Computed values

SnGaAg$_{2}$Sr (space group I4mm) / HSE06 / formation energy per atom: -0.3 eV/atom
PbCaN$_{2}$ (space group I$\bar{4}$2d) / r2SCAN / formation energy per atom: -0.1 eV/atom
Sn$_{2}$AuBaGe (space group I4mm) / vdW-DF3-opt2 / formation energy per atom: -0.5 eV/atom
BiLaCs$_{2}$S$_{4}$ (space group P2/m) / SG4 (remark: doubtful: it includes the strain energy of another functional's geometry) / formation energy per atom: -1.3 eV/atom